At the r²SCAN+U level, perovskite CrPuO3 shows a 3d orbital population per Cr atom (occupied states) of 4.1, a VBM-referenced center of mass of the occupied Cr 3d partial DOS of -3.60 eV, a 6d orbital population per Pu atom (occupied states) of 1.2, a VBM-referenced center of mass of the occupied Pu 6d partial DOS of -5.14 eV, a 5f orbital population per Pu atom (occupied states) of 5.2 and a VBM-referenced center of mass of the occupied Pu 5f partial DOS of -0.91 eV.